Calculated properties

Q: What does r2SCAN+U give for monoclinic Ca₂FeVO₆ (space group P2₁/c, monoclinic)?
A: The bandgap pressure coefficient αP is -4.6 meV/GPa, the theoretical volumetric deformation potential of the energy gap is 0.85 eV, the theoretical logarithmic volume derivative of the minimum direct bandgap is 0.79 eV, the d ln M/d ln V is 0.09 and the modulus of hydrostatic compression is 183 GPa.

Q: What does r2SCAN meta-GGA give for NaOH (space group Pbcm)?
A: The bandgap pressure coefficient αP is 92.5 meV/GPa, the theoretical volumetric deformation potential of the energy gap is -4.01 eV, the theoretical logarithmic volume derivative of the minimum direct bandgap is -4.01 eV and the modulus of hydrostatic compression is 43.3 GPa.

Q: What does r2SCAN meta-GGA give for monoclinic ScTaO₄ (space group C2/c, monoclinic)?
A: The bandgap pressure coefficient αP is 0.1 meV/GPa, the theoretical volumetric deformation potential of the energy gap is -0.01 eV, the theoretical logarithmic volume derivative of the minimum direct bandgap is 0.25 eV and the modulus of hydrostatic compression is 163 GPa.

Q: What does r2SCAN meta-GGA give for Eu2OsH6 (space group Fm-3m)?
A: The bandgap pressure coefficient αP is -16.0 meV/GPa, the theoretical volumetric deformation potential of the energy gap is 0.93 eV, the theoretical logarithmic volume derivative of the minimum direct bandgap is 0.84 eV, the d ln M/d ln V is 0.02 and the modulus of hydrostatic compression is 58.2 GPa.

Task: estimate the r2SCAN meta-GGA result for tetragonal Sr₂TiO₃F₂ (space group P4/nmm, tetragonal).
Answer: bandgap pressure coefficient αP 28.1 meV/GPa, theoretical volumetric deformation potential of the energy gap -2.74 eV, theoretical logarithmic volume derivative of the minimum direct bandgap -2.55 eV and modulus of hydrostatic compression 97.7 GPa

Q: What does r2SCAN meta-GGA give for orthorhombic Er₂SiO₄S (space group Cmce, orthorhombic) (remark: 4f levels left out)?
A: The bandgap pressure coefficient αP is -0.4 meV/GPa, the theoretical volumetric deformation potential of the energy gap is 0.05 eV, the theoretical logarithmic volume derivative of the minimum direct bandgap is -0.18 eV and the modulus of hydrostatic compression is 131 GPa.

Q: What does r2SCAN+rVV10 give for triclinic C₂₂H₄F₈O₂ (space group P1̄, triclinic)?
A: The bandgap pressure coefficient αP is -106 meV/GPa, the theoretical volumetric deformation potential of the energy gap is 1.70 eV, the theoretical logarithmic volume derivative of the minimum direct bandgap is 1.48 eV and the modulus of hydrostatic compression is 16.0 GPa.

Q: What does r2SCAN meta-GGA give for Mg3SbN (space group Pm-3m)?
A: The bandgap pressure coefficient αP is 24.0 meV/GPa, the theoretical volumetric deformation potential of the energy gap is -2.07 eV, the theoretical logarithmic volume derivative of the minimum direct bandgap is 0.75 eV and the modulus of hydrostatic compression is 86.1 GPa.

Q: What does r2SCAN meta-GGA give for monoclinic RbLiMoO₄ (space group Cc, monoclinic)?
A: The bandgap pressure coefficient αP is 36.1 meV/GPa, the theoretical volumetric deformation potential of the energy gap is -0.83 eV, the theoretical logarithmic volume derivative of the minimum direct bandgap is -0.61 eV and the modulus of hydrostatic compression is 23.0 GPa.

Q: What does r2SCAN meta-GGA give for orthorhombic Mg₂(PO₄)Cl (space group Pna2₁, orthorhombic)?
A: The bandgap pressure coefficient αP is 85.8 meV/GPa, the theoretical volumetric deformation potential of the energy gap is -7.01 eV, the theoretical logarithmic volume derivative of the minimum direct bandgap is -7.03 eV and the modulus of hydrostatic compression is 81.7 GPa.

Q: What does r2SCAN meta-GGA give for V2SiO7 (space group Pa-3)?
A: The bandgap pressure coefficient αP is -3.1 meV/GPa, the theoretical volumetric deformation potential of the energy gap is 0.21 eV, the theoretical logarithmic volume derivative of the minimum direct bandgap is 0.21 eV and the modulus of hydrostatic compression is 69.6 GPa.

Q: What does r2SCAN+U+rVV10 give for cubic Rb₂MnCl₆ (space group Fm3̄m, cubic)?
A: The bandgap pressure coefficient αP is -45.0 meV/GPa, the theoretical volumetric deformation potential of the energy gap is 0.87 eV, the theoretical logarithmic volume derivative of the minimum direct bandgap is 0.79 eV, the d ln M/d ln V is 0.15 and the modulus of hydrostatic compression is 19.3 GPa.

Task: estimate the r2SCAN+rVV10 result for orthorhombic C₄H₇InO₅ (space group Cmcm, orthorhombic).
Answer: bandgap pressure coefficient αP 76.7 meV/GPa, theoretical volumetric deformation potential of the energy gap -0.94 eV, theoretical logarithmic volume derivative of the minimum direct bandgap -0.93 eV and modulus of hydrostatic compression 12.3 GPa

Task: estimate the r2SCAN+U result for AgW(PO4)2 (space group C2/m).
Answer: bandgap pressure coefficient αP -128 meV/GPa, theoretical volumetric deformation potential of the energy gap 2.27 eV, theoretical logarithmic volume derivative of the minimum direct bandgap 2.09 eV, d ln M/d ln V -0.03 and modulus of hydrostatic compression 17.8 GPa

Q: What does r2SCAN meta-GGA give for hexagonal Tl₃Ga₉O₂S₁₃ (space group P6̄, hexagonal)?
A: The bandgap pressure coefficient αP is 73.8 meV/GPa, the theoretical volumetric deformation potential of the energy gap is -2.87 eV, the theoretical logarithmic volume derivative of the minimum direct bandgap is -2.40 eV and the modulus of hydrostatic compression is 39.0 GPa.

Task: estimate the r2SCAN meta-GGA result for orthorhombic AgBiOF₂ (space group Cmcm, orthorhombic).
Answer: bandgap pressure coefficient αP -15.5 meV/GPa, theoretical volumetric deformation potential of the energy gap 1.12 eV, theoretical logarithmic volume derivative of the minimum direct bandgap 1.14 eV and modulus of hydrostatic compression 72.4 GPa